At the HSE06 level, the N_i-Y_Al complex in w-AlN (charge +2, spin 1/2, about C1 symmetry, nucleus: N with 4 Al at 1.82 to 1.91 Å, 3.33 Å from the atom with the most spin) shows an isotropic ¹⁴N hyperfine coupling a of 5.32 MHz, an axial ¹⁴N hyperfine coupling b (A∥ = a + 2b) of 1.61 MHz, a quadrupole coupling eQVzz/h of ¹⁴N of -0.43 MHz, a field-gradient asymmetry η of 0.68, a net spin on the atom (in its Voronoi cell) of 0.028 electrons and a net s spin on the atom (in its PAW sphere) of 0.002 electrons. At the PBEsol on HSE06 geometries level, Fe on Ga's site next to S on N's site in wurtzite GaN (P63mc) (charge 0, spin 2, about Cs symmetry, nucleus: N with 4 Ga at 1.96 to 1.97 Å, 2.8 Å from the atom with the most spin) shows an isotropic ¹⁴N hyperfine coupling a of 4.26 MHz, an axial ¹⁴N hyperfine coupling b (A∥ = a + 2b) of 0.45 MHz, a quadrupole coupling eQVzz/h of ¹⁴N of 0.15 MHz and a net spin on the atom (in its Voronoi cell) of 0.034 electrons.